{"compound": "orthorhombic Gd2ReC2 (101) surface", "space_group": "#62", "method": "r2SCAN+rVV10", "surface energy [J/m²]": 1.82}
{"compound": "rhombohedral Hf2AuAl3 (11-20) surface", "space_group": "#166", "method": "r2SCAN", "surface energy [J/m²]": 1.84}
{"compound": "monoclinic Gd2Fe12P7 (112) surface", "space_group": "#6", "method": "r2SCAN", "surface energy [J/m²]": 1.46}
{"compound": "orthorhombic CaAg2Ga (001) surface", "space_group": "#62", "method": "r2SCAN", "surface energy [J/m²]": 0.91}
{"compound": "triclinic CsAs2Te4 (010) surface", "space_group": "#2", "method": "r2SCAN+rVV10", "surface energy [J/m²]": 0.16}
{"compound": "trigonal Li2CeP2 (0001) surface", "space_group": "#164", "method": "r2SCAN+rVV10", "surface energy [J/m²]": 0.49}
{"compound": "GeTe2", "space_group": "P21/c", "system": "(012) surface", "method": "r2SCAN+rVV10", "surface energy [J/m²]": 0.21}
{"compound": "iridarsenite (iridium diarsenide)", "system": "(100) facet", "method": "r2SCAN", "surface energy [J/m²]": 1.23}
{"compound": "orthorhombic Ag3Pb2Cl7 (401) surface", "space_group": "#36", "method": "r2SCAN+rVV10", "remark": "perhaps lowered by a distortion", "surface energy [J/m²]": 0.33}
{"compound": "ScTi2N2", "space_group": "Immm", "system": "(105) surface", "method": "r2SCAN", "surface energy [J/m²]": 1.85}
{"compound": "orthorhombic InAsS (001) surface", "space_group": "#62", "method": "LDA", "surface energy [J/m²]": 0.18}
{"compound": "monoclinic arsenic(V) sulfide (As2S5)", "space_group": "#14", "system": "(103) facet", "method": "r2SCAN+rVV10", "surface energy [J/m²]": 0.16}
{"compound": "orthorhombic ScHf3 (201) surface", "space_group": "#63", "method": "r2SCAN", "surface energy [J/m²]": 2.06}
{"compound": "monoclinic Cu2Al2TeSe3 (11-1) surface", "space_group": "#5", "method": "r2SCAN+rVV10", "surface energy [J/m²]": 0.56}
{"compound": "monoclinic Ba3Al3N5 (100) surface", "space_group": "#15", "method": "r2SCAN", "surface energy [J/m²]": 0.70}
{"compound": "orthorhombic NbW3Mo2 (011) surface", "space_group": "#74", "method": "r2SCAN", "surface energy [J/m²]": 3.31}
{"compound": "orthorhombic BaY2NiO5 (011) surface", "space_group": "#71", "method": "r2SCAN", "surface energy [J/m²]": 1.15}
{"compound": "SrCa3Mg4Si8O24", "space_group": "P2", "system": "(011) surface", "method": "r2SCAN+rVV10", "surface energy [J/m²]": 1.32}
{"compound": "6H-perovskite NaBa3Ru2O9 (10-10) surface", "method": "r2SCAN", "surface energy [J/m²]": 0.75}
{"compound": "monoclinic Cu2TeSe3 (101) surface", "space_group": "#9", "method": "r2SCAN", "remark": "may be polar", "surface energy [J/m²]": 0.22}
{"compound": "tetragonal GaSn2Bi (001) surface", "space_group": "#122", "method": "r2SCAN+rVV10", "surface energy [J/m²]": 0.62}
{"compound": "monoclinic Sc4Pt2In5 (10-1) surface", "space_group": "#10", "method": "r2SCAN", "surface energy [J/m²]": 1.08}
{"compound": "trigonal Au2InGaO4 (10-10) surface", "space_group": "#164", "method": "r2SCAN", "surface energy [J/m²]": 0.67}
{"compound": "orthorhombic Cd4ZnS5 (510) surface", "space_group": "#36", "method": "r2SCAN", "surface energy [J/m²]": 0.43}